Ru1 Sc2 Zn4 (space group P4/nmm), (100)-oriented surface, 10.0 Å slab | HISS | average DOS within approximately ±0.2 eV of the Fermi level 0.203 states/eV per atom
Ru2Co2NiSi10 (space group C2/m) | rMS-RPBEl (remark: doubtful: it includes the strain energy of another functional's geometry) | formation enthalpy -0.36 eV/atom